Crystal; Symmetry; System; Method; Result
TiMo3S6Te2; P3m1; -; HSE06+D3(BJ); bulk modulus B 66 GPa
monoclinic Sn4Mg2NaKO10F2; C2/m, no. 12; -; PBEsol; electron band mass 0.42 m0
trigonal TeAsBr; P3m1, no. 156; -; rVV10; ΔH_f -0.39 eV per atom
Ni3C; R-3c; -1% biaxial strain in the (10-10) plane; PET-OMAD-S (machine-learned potential); "elastic strain energy 1.579 meV atom⁻¹; ⟨σ_∥⟩ (tension positive) -2.653 GPa"